DFT results

Task: estimate the r2SCAN result for Ba5Eu8Zn4O21 (space group I4/m).
Answer: calculated band gap Eg 0.30 eV

Q: What does HSE06 give for Rb3CoO2 (space group Pnma)?
A: The calculated band gap Eg is 2.75 eV.

Q: What does HSE06 give for NaInGeS3 (space group P2_1/m)?
A: The calculated band gap Eg is 1.70 eV.

Q: What does HSE06 give for Ti10O13 (space group C2/m)?
A: The calculated band gap Eg is 0.00 eV.

Task: estimate the HSE06 result for La2Fe2GeSi (space group P4mm).
Answer: calculated band gap Eg 0.00 eV

Task: estimate the r2SCAN+U result for Sr3Fe2OsO9 (space group P-3m1).
Answer: calculated band gap Eg 0.00 eV

Task: estimate the HSE06 result for Sn3AsS6 (space group P2_1/m).
Answer: calculated band gap Eg 0.00 eV

Task: estimate the HSE06 result for Na3PaU2S6 (space group C2/m).
Answer: calculated band gap Eg 0.00 eV

Q: What does r2SCAN give for Ni4Cu9Al11 (space group Cmmm)?
A: The calculated band gap Eg is 0.00 eV.

Q: What does r2SCAN give for V6Mo5Ni (space group Immm)?
A: The calculated band gap Eg is 0.00 eV.

Task: estimate the HSE06 result for AgGa4S7 (space group Pmn21).
Answer: calculated band gap Eg 0.51 eV

Q: What does HSE06 give for Ga2BiAs (space group R3m)?
A: The calculated band gap Eg is 0.00 eV.